Computed values

Calculations on bütschliite K$_2$CaC$_2$O$_6$ (-3% isotropic strain within the (0001) plane) with DFT (LDA) yield a calculated band gap E$_g$ of 4.16 eV.
With WC, we obtain for tetragonal IrCo$_2$Ni (space group P4/mmm) (under 12 GPa pressure) a calculated band gap E$_g$ of 0.00 eV.
Calculations on rhombohedral Pb$_4$SnS$_4$Te (space group R3m) with HSE03 yield a calculated band gap E$_g$ of 0.49 eV.
Calculations on monoclinic Na$_3$CuH$_4$O$_4$ (space group Cm) with DFT-PBEsol yield a calculated band gap E$_g$ of 0.00 eV.